First-principles data

tridymite-type aluminum phosphate (space group P63mc) by r2SCAN -> theoretical E_g^dir 6.05 eV
C10H20Cl2N4Pd (space group P21/c) by HSE06 -> theoretical E_g^dir 3.56 eV, theoretical E_g^SOC 3.56 eV
Ca2TmPaO6 (space group R3) by r2SCAN (remark: 4f levels left out) -> theoretical E_g^dir 3.86 eV, theoretical E_g^SOC 3.52 eV, theoretical minimum direct band gap with spin-orbit coupling 3.56 eV
tetraphosphorus nonaoxide (space group R-3c) by r2SCAN+rVV10 -> theoretical E_g^dir 5.92 eV
Cs2Pa3O8 (space group C2/m) by HSE06 -> theoretical E_g^dir 0.66 eV
BaAgInP2 (space group C2/m) by r2SCAN+rVV10 -> theoretical E_g^dir 0.49 eV
KCuMnCl6 (space group C2) by HSE06 -> theoretical E_g^dir 2.18 eV
ZnFeVO4 (space group C2/m) by r2SCAN+U -> theoretical E_g^dir 0.77 eV
C11H15ClN2O3S (space group P-1) by r2SCAN+rVV10 -> theoretical E_g^dir 3.71 eV
double perovskite Sr2LuTaO6 by HSE06 -> theoretical E_g^dir 5.49 eV, theoretical E_g^SOC 5.37 eV, theoretical minimum direct band gap with spin-orbit coupling 5.37 eV
LiYSe2 (space group R-3m) by HSE06 -> theoretical E_g^dir 3.66 eV, theoretical E_g^SOC 2.28 eV, theoretical minimum direct band gap with spin-orbit coupling 3.57 eV
LiNbO3-type magnesium titanate by GW (G0W0@r2SCAN) -> theoretical E_g^dir 5.85 eV, quasiparticle renormalization factor Z at the VBM 0.75, quasi-particle pole strength at the conduction band bottom 0.74 [experimental value: MgTiO3 (R-3): band gap = 3.7 eV (298 K)]
Nd2NCl2F (space group Ibam) by HSE06 (remark: 4f levels left out) -> theoretical E_g^dir 3.76 eV
RbLu(SO4)2 (space group P2/c) by HSE06 -> theoretical E_g^dir 7.99 eV, theoretical E_g^SOC 7.96 eV
Na4(O2)3 (space group Cc) by HSE06 -> theoretical E_g^dir 0.28 eV
Zr3Pd3Sb4 (space group I-43d) by HSE06 -> theoretical E_g^dir 1.12 eV, theoretical E_g^SOC 0.75 eV, theoretical minimum direct band gap with spin-orbit coupling 1.03 eV
La2MnScS6 (space group P21/c) by HSE06 -> theoretical E_g^dir 0.81 eV
K2TaO3F (space group I4mm) by r2SCAN -> theoretical E_g^dir 3.71 eV, theoretical E_g^SOC 2.84 eV
Ca2MoO4 (space group Pbca) by HSE06 -> theoretical E_g^dir 1.82 eV
CsNaHgS2 (space group Cmme) by HSE06 -> theoretical E_g^dir 3.60 eV, theoretical E_g^SOC 3.48 eV, theoretical minimum direct band gap with spin-orbit coupling 3.60 eV
RbKCdO2 (space group I4mm) by HSE06 -> theoretical E_g^dir 3.04 eV, theoretical E_g^SOC 3.01 eV
C14H17BrN2 (space group P21) by r2SCAN+rVV10 -> theoretical E_g^dir 3.92 eV
C13H15N5O2S (space group P-1) by HSE06 -> theoretical E_g^dir 3.88 eV, theoretical E_g^SOC 3.88 eV
Li2FeO3 (space group C2/m) by r2SCAN+U -> theoretical E_g^dir 1.14 eV
Bi2P4O13 (space group C2/c) by HSE06 -> theoretical E_g^dir 6.37 eV, theoretical E_g^SOC 5.32 eV, theoretical minimum direct band gap with spin-orbit coupling 5.34 eV
C12H11BrN2O2S (space group P-1) by HSE06 -> theoretical E_g^dir 2.78 eV, theoretical E_g^SOC 2.77 eV
Zn2Fe3VO8 (space group C2/m) by HSE06 -> theoretical E_g^dir 2.01 eV
AlRhCl6 (space group C2) by HSE06 -> theoretical E_g^dir 3.54 eV, theoretical E_g^SOC 3.46 eV
AgIn(SO4)2 (space group C2/m) by HSE06 -> theoretical E_g^dir 4.56 eV, theoretical E_g^SOC 4.26 eV
ZnAlF5·2H2O (space group Imma) by HSE06 -> theoretical E_g^dir 7.82 eV, theoretical E_g^SOC 7.59 eV
olivine-type Er2ZnS4 by r2SCAN (remark: 4f levels left out) -> theoretical E_g^dir 2.76 eV
Ba2(CN2)ICl (space group Cm) by r2SCAN+rVV10 -> theoretical E_g^dir 4.48 eV, theoretical E_g^SOC 4.28 eV